IrZn (space group #187) / r2SCAN meta-GGA / electrons per atom (filled shells, Ir 5d) 8.3 / band centre from the Fermi level (filled shells, Ir 5d) -2.92 eV / electrons per atom (filled shells, Zn 3d) 10 / band centre from the Fermi level (filled shells, Zn 3d) -7.38 eV
LaCoN (space group P42/mmc) / r2SCAN meta-GGA / electrons per atom (filled shells, N 2p) 4.1 / band centre from the Fermi level (filled shells, N 2p) -4.32 eV
HfTe₃ (space group #63) / r2SCAN+rVV10 / electrons per atom (filled shells, Hf 5d) 3.0 / electrons per atom (filled shells, Te 5s) 1.8 / band centre from the Fermi level (filled shells, Te 5s) -11.18 eV / electrons per atom (filled shells, Te 5p) 4.2 / band centre from the Fermi level (filled shells, Te 5p) -2.81 eV
La₃SbAs (space group #62) / r2SCAN+rVV10 / electrons per atom (filled shells, La 5d) 2.2 / band centre from the Fermi level (filled shells, La 5d) -2.00 eV / electrons per atom (filled shells, La 4f) 0.1 / band centre from the Fermi level (filled shells, La 4f) -1.87 eV / electrons per atom (filled shells, Sb 5s) 1.5 / band centre from the Fermi level (filled shells, Sb 5s) -9.34 eV
YZn₅Ga₂ (space group #71) / r2SCAN meta-GGA / electrons per atom (filled shells, Y 4d) 2.4 / band centre from the Fermi level (filled shells, Y 4d) -2.50 eV / electrons per atom (filled shells, Zn 3d) 10 / band centre from the Fermi level (filled shells, Zn 3d) -7.90 eV / electrons per atom (filled shells, Ga 4s) 1.5 / band centre from the Fermi level (filled shells, Ga 4s) -7.22 eV
Hf₂ZrFe (space group #63) / r2SCAN meta-GGA / electrons per atom (filled shells, Hf 5d) 3.1 / band centre from the Fermi level (filled shells, Hf 5d) -1.77 eV / electrons per atom (filled shells, Zr 4d) 3.1 / band centre from the Fermi level (filled shells, Zr 4d) -1.59 eV / electrons per atom (filled shells, Fe 3d) 6.9 / band centre from the Fermi level (filled shells, Fe 3d) -2.04 eV
Au₂InBi (space group #6) / r2SCAN meta-GGA / electrons per atom (filled shells, Au 5d) 9.6 / band centre from the Fermi level (filled shells, Au 5d) -4.77 eV / electrons per atom (filled shells, In 5s) 1.5 / band centre from the Fermi level (filled shells, In 5s) -5.01 eV / electrons per atom (filled shells, In 5p) 1.9 / band centre from the Fermi level (filled shells, In 5p) -3.60 eV
CdZn3Se4 (space group Amm2) / r2SCAN+rVV10 / electrons per atom (filled shells, Cd 4d) 10 / band centre from the valence band top (filled shells, Cd 4d) -7.99 eV / electrons per atom (filled shells, Zn 3d) 10 / band centre from the valence band top (filled shells, Zn 3d) -6.49 eV / electrons per atom (filled shells, Se 4p) 5.2 / band centre from the valence band top (filled shells, Se 4p) -2.48 eV
Ca2Pt4Ga3Sb (space group P-4m2) / r2SCAN meta-GGA / electrons per atom (filled shells, Sb 5s) 1.6 / band centre from the Fermi level (filled shells, Sb 5s) -10.30 eV / electrons per atom (filled shells, Sb 5p) 3.5 / band centre from the Fermi level (filled shells, Sb 5p) -4.24 eV
InAl₂CrSe₆ (space group #15) / r2SCAN meta-GGA / electrons per atom (filled shells, Se 4p) 4.6 / band centre from the valence band top (filled shells, Se 4p) -2.59 eV
Sr8Ag2Ge (space group Cm) / r2SCAN meta-GGA / electrons per atom (filled shells, Ag 4d) 9.9 / band centre from the Fermi level (filled shells, Ag 4d) -4.92 eV / electrons per atom (filled shells, Ge 4s) 1.8 / band centre from the Fermi level (filled shells, Ge 4s) -7.80 eV / electrons per atom (filled shells, Ge 4p) 4.4 / band centre from the Fermi level (filled shells, Ge 4p) -1.45 eV
Fe₂Rh₇Pt₂ (space group #2) / r2SCAN meta-GGA / electrons per atom (filled shells, Fe 3d) 6.4 / band centre from the Fermi level (filled shells, Fe 3d) -3.75 eV / electrons per atom (filled shells, Rh 4d) 8.2 / band centre from the Fermi level (filled shells, Rh 4d) -2.93 eV / electrons per atom (filled shells, Pt 5d) 8.9 / band centre from the Fermi level (filled shells, Pt 5d) -3.95 eV
Sr₃Rh₂Pd₂As₄ (space group #164) / r2SCAN meta-GGA / electrons per atom (filled shells, Rh 4d) 8.4 / band centre from the Fermi level (filled shells, Rh 4d) -2.50 eV / electrons per atom (filled shells, Pd 4d) 9.4 / band centre from the Fermi level (filled shells, Pd 4d) -3.10 eV / electrons per atom (filled shells, As 4s) 1.7 / band centre from the Fermi level (filled shells, As 4s) -11.23 eV
Ba₂MgTaO₆ (space group #225) / r2SCAN meta-GGA / electrons per atom (filled shells, Ba 5p) 5.9 / band centre from the Fermi level (filled shells, Ba 5p) -10.18 eV / electrons per atom (filled shells, Ta 5d) 2.4 / band centre from the Fermi level (filled shells, Ta 5d) -3.11 eV / electrons per atom (filled shells, O 2p) 5.1 / band centre from the Fermi level (filled shells, O 2p) -1.72 eV
K₂ZnGeTe₄ (space group #121) / r2SCAN+rVV10 / electrons per atom (filled shells, K 3p) 6.0 / band centre from the valence band top (filled shells, K 3p) -13.91 eV / electrons per atom (filled shells, Zn 3d) 10 / band centre from the valence band top (filled shells, Zn 3d) -6.50 eV / electrons per atom (filled shells, Ge 4s) 1.4 / band centre from the valence band top (filled shells, Ge 4s) -8.95 eV
Mg₂As (space group #139) / r2SCAN meta-GGA / electrons per atom (filled shells, As 4s) 1.8 / band centre from the Fermi level (filled shells, As 4s) -11.41 eV / electrons per atom (filled shells, As 4p) 4.9 / band centre from the Fermi level (filled shells, As 4p) -3.39 eV